Simulation summary

formula; system; theory; result
reactant complex of the gas-phase oxidative addition Rh(acac) + NH3 → RhH(acac)(NH2); "triplet; acac: acetylacetonate"; ωB97X-D3(BJ); "N–H separation for the bond that undergoes scission in the reaction 1.02 Å; Mayer bond order of the reaction's scissile N–H bond 0.97; Rh-N internuclear distance for the bond formed in going from reactants to products 2.17 Å; Mayer bond index of the Rh-N bond that the reaction creates 0.41; Rh-H internuclear distance for the bond formed in going from reactants to products 2.58 Å; Mayer bond index of the Rh-H bond that the reaction creates 0.00"
reactant complex of the gas-phase oxidative addition Ru(dmbd)(CO)2 + NH3 → RuH(dmbd)(NH2)(CO)2; "singlet; dmbd: 2,3-dimethylbutadiene"; ωB97X-D3(BJ); "N–H separation for the bond that undergoes scission in the reaction 1.01 Å; Mayer bond order of the reaction's scissile N–H bond 0.97; Ru-N internuclear distance for the bond formed in going from reactants to products 2.23 Å; Mayer bond index of the Ru-N bond that the reaction creates 0.35; Ru-H internuclear distance for the bond formed in going from reactants to products 2.73 Å; Mayer bond index of the Ru-H bond that the reaction creates 0.00"